Simulation summary

Crystal & Symmetry & Case & Functional & Result \\
\hline
cubic molybdenum (Mo) & Im-3m, #229 & Cu-S pair (Cu on Mo's site and S on Mo's site), supercell of 108 sites, pair distance 3.06 Å, ideal sites 3.15 Å apart, 4 shared host neighbours & r²SCAN & change in relaxation volume upon pair formation -0.2 Å^3; max. displacement of a matrix atom 0.06 Å; net Bader charge of copper -0.40 e; minimum Cu-Mo distance 2.67 Å; displacement of Cu from the ideal lattice site 0.17 Å; net Bader charge of sulfur -1.05 e \\
Ru & P63/mmc & F-S pair (F off-centre on a vacant Ru site and S on Ru's site), 96-site supercell, 4.09 Å apart, on lattice sites 4.27 Å apart, sharing no host neighbours, F beside 3 Ru & r²SCAN & change in relaxation volume upon pair formation 0.5 Å^3; max. displacement of a matrix atom 0.06 Å; net Bader charge of fluorine -0.67 e; minimum F-Ru distance 2.12 Å; displacement of F from the ideal lattice site 0.70 Å; net Bader charge of sulfur -0.51 e \\
cubic elemental rhodium (Rh) & Fm-3m, #225 & Cu-N pair (Cu on Rh's site and interstitial N), 108-site supercell, pair separation 3.32 Å, 3 common host neighbors, N coordinated by 6 Rh & r²SCAN & change in relaxation volume upon pair formation -0.1 Å^3; max. displacement of a matrix atom 0.10 Å; net Bader charge of copper 0.23 e; minimum Cu-Rh distance 2.66 Å; displacement of Cu from the ideal lattice site 0.04 Å; net Bader charge of nitrogen -0.88 e \\
cubic copper (Cu) & Fm-3m, #225 & Zr-Cl pair (Zr on Cu's site and Cl on Cu's site), supercell of 108 sites, pair distance 2.56 Å, ideal sites 2.53 Å apart, 2 shared host neighbours & r²SCAN & change in relaxation volume upon pair formation 0.0 Å^3; max. displacement of a matrix atom 0.25 Å; net Bader charge of zirconium 1.55 e; minimum Zr-Cu distance 2.63 Å; displacement of Zr from the ideal lattice site 0.16 Å; net Bader charge of chlorine -0.67 e \\
W & Im-3m & O-O pair (interstitial O), 108-site supercell, 2.26 Å apart, sharing 1 host neighbour, each O beside 4 W & r²SCAN & change in relaxation volume upon pair formation -0.6 Å^3; max. displacement of a matrix atom 0.30 Å; q$_{Bader}$(O), lower of 2 distinct values -1.26 e; net Bader charge of oxygen, the higher of its 2 different values -1.25 e; shortest O-W interatomic distance, lower of 2 distinct values 1.96 Å; minimum O–W separation (largest of its 2 different values) 1.97 Å \\
cubic columbium (Nb) & Im-3m, #229 & Ta-O pair (Ta on Nb's site and interstitial O), 108-site cell, d$_{pair}$ = 5.07 Å, 1 host neighbor in common, CN(O–Nb) = 6 & r²SCAN & change in relaxation volume upon pair formation -0.1 Å^3; max. displacement of a matrix atom 0.40 Å; net Bader charge of tantalum -0.12 e; minimum Ta-Nb distance 2.85 Å; displacement of Ta from the ideal lattice site 0.12 Å; net Bader charge of oxygen -1.38 e \\